In experiments on NH6PO4 (I-42d), the refractive index is 1.48 (at 546 nm) and the size of the birefringence is 0.0454 (single crystal, at 589 nm, negative uniaxial). ADP (NH₆PO₄) in I4̄2d, #122 was studied in r²SCAN (remark: has imaginary modes), where its electronic permittivity equals 2.32, its refractive index equals 1.52, its birefringence equals 0.071, its reflectance below the gap equals 0.043, its electronic polarisability equals 7.56 Å³ per formula unit and its highest polar longitudinal frequency equals 3343 cm-1.
Within r²SCAN and HSE06, the zinc manganese chromium sulfide ZnMnCr₄S₈ in F4̄3m, #216 is found to have an electronic permittivity of 7.36, an ionic permittivity of 2.88, a refractive index of 2.71, a birefringence of 0.000, a reflectance below the gap of 0.213 and an electronic polarisability of 41.1 Å³ per formula unit.
Within r²SCAN and HSE06, CuMg(SeO4)2 in P21/c is found to have an electronic permittivity of 2.97, an ionic permittivity of 3.66, a refractive index of 1.72, a birefringence of 0.069, a reflectance below the gap of 0.071 and an electronic polarisability of 14.3 Å³ per formula unit.
Within HSE, CaCrO(AsO₄) in C2/c, #15 is found to have an electronic permittivity of 3.66, a refractive index of 1.91, a birefringence of 0.155, a reflectance below the gap of 0.098 and an electronic polarisability of 10.7 Å³ per formula unit.
AlSiTe in R3̄m, #166 was studied in HSE, where its electronic permittivity equals 8.00, its refractive index equals 2.83, its birefringence equals 0.385, its reflectance below the gap equals 0.228 and its electronic polarisability equals 13.6 Å³ per formula unit.
Within r²SCAN+rVV10 and HSE06, Ba2CrS4 in Pnma is found to have an electronic permittivity of 5.89, an ionic permittivity of 9.72, a refractive index of 2.43, a birefringence of 0.173, a reflectance below the gap of 0.173 and an electronic polarisability of 27.0 Å³ per formula unit.
TmN in Fm-3m was studied in HSE, where its electronic permittivity equals 8.05, its refractive index equals 2.84, its birefringence equals 0.000, its reflectance below the gap equals 0.229 and its electronic polarisability equals 4.58 Å³ per formula unit.
Ag2ZnO4 in I41/a was studied in HSE, where its electronic permittivity equals 8.28, its refractive index equals 2.88, its birefringence equals 0.499, its reflectance below the gap equals 0.234 and its electronic polarisability equals 13.7 Å³ per formula unit.
Within r²SCAN, Ba2NdSbO6 in Fm-3m (remark: has imaginary modes) is found to have an electronic permittivity of 4.00, a refractive index of 2.00, a birefringence of 0.000, a reflectance below the gap of 0.111, an electronic polarisability of 19.0 Å³ per formula unit and a highest polar longitudinal frequency of 717 cm-1.
KLi2As in Pmmn was studied in HSE, where its electronic permittivity equals 5.43, its refractive index equals 2.33, its birefringence equals 0.075, its reflectance below the gap equals 0.159 and its electronic polarisability equals 13.2 Å³ per formula unit.
Ca3CoScO6 in R-3c was studied in HSE, where its electronic permittivity equals 4.05, its refractive index equals 2.01, its birefringence equals 0.170, its reflectance below the gap equals 0.113 and its electronic polarisability equals 15.3 Å³ per formula unit.
Experimentally, NbSbO4 (stibiocolumbite, Pna21) has a refractive index of 2.44 (at 589 nm, middle principal value). Within HSE, NbSbO₄ in Pnna, #52 is found to have an electronic permittivity of 5.13, a refractive index of 2.27, a birefringence of 0.054, a reflectance below the gap of 0.150 and an electronic polarisability of 11.5 Å³ per formula unit.
Experimentally, CaNiSi2O6 (C2/c) has a refractive index of 1.7362 (clinopyroxene, at 589 nm, least principal value). Within r²SCAN+U and HSE06, CaNiSi₂O₆ clinopyroxene is found to have an electronic permittivity of 3.03, an ionic permittivity of 5.19, a refractive index of 1.74, a birefringence of 0.037, a reflectance below the gap of 0.073 and an electronic polarisability of 10.5 Å³ per formula unit.
As measured, As2O3 (claudetite, P21/c) has a size of the birefringence of 0.14 (greatest minus least index). As measured, As2O3 (phase not stated) has a refractive index of 1.755 (at 589 nm, cation coordination 3, mean if anisotropic). Within HSE, As2O3 in P21 is found to have an electronic permittivity of 3.56, a refractive index of 1.89, a birefringence of 0.178, a reflectance below the gap of 0.094 and an electronic polarisability of 8.77 Å³ per formula unit.
Within HSE, BaGeIrO₆ in P312, #149 is found to have an electronic permittivity of 4.72, a refractive index of 2.17, a birefringence of 0.424, a reflectance below the gap of 0.137 and an electronic polarisability of 17.4 Å³ per formula unit.
Experimentally, PbO (litharge, P4/nmm) has a refractive index of 2.66 (at 589 nm, single value). Experimentally, PbO (phase not stated) has a size of the birefringence of 0.13. Within HSE, PbO in Pmn21 is found to have an electronic permittivity of 6.28, a refractive index of 2.51, a birefringence of 0.207, a reflectance below the gap of 0.184 and an electronic polarisability of 5.72 Å³ per formula unit.
AgHf₂TeO₈ in Cmmm, #65 was studied in HSE, where its electronic permittivity equals 4.80, its refractive index equals 2.19, its birefringence equals 0.355, its reflectance below the gap equals 0.139 and its electronic polarisability equals 19.7 Å³ per formula unit.
Within r²SCAN and r²SCAN+rVV10, BaAu₂GeSe₂S₂ in C2, #5 is found to have an electronic permittivity of 6.77, an ionic permittivity of 5.67, a refractive index of 2.60, a birefringence of 0.323, a reflectance below the gap of 0.198 and an electronic polarisability of 32.8 Å³ per formula unit.
BaGa2Se4 in Cccm was studied in r²SCAN and r²SCAN+rVV10, where its electronic permittivity equals 5.50, its ionic permittivity equals 3.57, its refractive index equals 2.35, its birefringence equals 0.260, its reflectance below the gap equals 0.162 and its electronic polarisability equals 28.7 Å³ per formula unit.
the copper tungsten oxide Cu₂WO₅ in C2/m, #12 was studied in r²SCAN and HSE06, where its electronic permittivity equals 3.81, its ionic permittivity equals 4.26, its refractive index equals 1.95, its birefringence equals 0.134, its reflectance below the gap equals 0.104 and its electronic polarisability equals 12.4 Å³ per formula unit.
Within r²SCAN and r²SCAN+rVV10, the potassium calcium bromide KCaBr₃ in Pnma, #62 is found to have an electronic permittivity of 2.88, an ionic permittivity of 3.66, a refractive index of 1.70, a birefringence of 0.009, a reflectance below the gap of 0.067 and an electronic polarisability of 14.9 Å³ per formula unit.
Within r²SCAN, Ca2Sn3O8 in C2/m is found to have an electronic permittivity of 3.44, an ionic permittivity of 5.55, a refractive index of 1.86, a birefringence of 0.127, a reflectance below the gap of 0.090 and an electronic polarisability of 19.3 Å³ per formula unit.
Within r²SCAN, the terbium selenide Tb₂Se₃ in Pnma, #62 is found to have an electronic permittivity of 8.55, an ionic permittivity of 9.68, a refractive index of 2.92, a birefringence of 0.102, a reflectance below the gap of 0.240 and an electronic polarisability of 21.1 Å³ per formula unit.
Within HSE, the silver titanium molybdenum oxide AgTiMoO₆ in P1, #1 is found to have an electronic permittivity of 6.48, a refractive index of 2.55, a birefringence of 0.619, a reflectance below the gap of 0.190 and an electronic polarisability of 16.8 Å³ per formula unit.
Ba₆OSe₃S₂ in C2/m, #12 was studied in HSE, where its electronic permittivity equals 4.50, its refractive index equals 2.12, its birefringence equals 0.005, its reflectance below the gap equals 0.129 and its electronic polarisability equals 49.7 Å³ per formula unit.
Co2FeGeO6 in R3 was studied in r²SCAN+U and HSE06, where its electronic permittivity equals 5.27, its ionic permittivity equals 7.88, its refractive index equals 2.30, its birefringence equals 0.062, its reflectance below the gap equals 0.155 and its electronic polarisability equals 13.5 Å³ per formula unit.
Measurements on Lu2O3 (C, Ia-3) find a refractive index of 1.927 (at 589 nm). Measurements on Lu2O3 (Ia-3) find an electronic permittivity of 4. Within HSE, the lutetium oxide Lu₂O₃ in R3̄c, #167 is found to have an electronic permittivity of 3.73, a refractive index of 1.93, a birefringence of 0.048, a reflectance below the gap of 0.101 and an electronic polarisability of 7.73 Å³ per formula unit.
In experiments on Na2Ca(SO4)2 (C2/c), the refractive index is 1.535 (glauberite, single crystal, at 589 nm, optically anisotropic) and the size of the birefringence is 0.021 (glauberite, single crystal, at 589 nm). glauberite Na₂Ca(SO₄)₂ was studied in r²SCAN, where its electronic permittivity equals 2.37, its ionic permittivity equals 4.77, its refractive index equals 1.54, its birefringence equals 0.027, its reflectance below the gap equals 0.045 and its electronic polarisability equals 12.3 Å³ per formula unit.
Within HSE, Tl₆TeO₆ in R3̄, #148 is found to have an electronic permittivity of 6.43, a refractive index of 2.54, a birefringence of 0.050, a reflectance below the gap of 0.189 and an electronic polarisability of 39.0 Å³ per formula unit.
Ca₄O₃F₂ in C2/m, #12 was studied in HSE, where its electronic permittivity equals 2.69, its refractive index equals 1.64, its birefringence equals 0.076, its reflectance below the gap equals 0.059 and its electronic polarisability equals 11.8 Å³ per formula unit.
the rubidium sulfide Rb₂S₂ in P6̄2m, #189 was studied in r²SCAN and r²SCAN+rVV10, where its electronic permittivity equals 2.98, its ionic permittivity equals 2.29, its refractive index equals 1.73, its birefringence equals 0.168, its reflectance below the gap equals 0.071 and its electronic polarisability equals 12.8 Å³ per formula unit.
ZnCN₂ in I4̄2d, #122 was studied in r²SCAN, where its electronic permittivity equals 3.47, its ionic permittivity equals 3.23, its refractive index equals 1.86, its birefringence equals 0.446, its reflectance below the gap equals 0.091 and its electronic polarisability equals 5.63 Å³ per formula unit.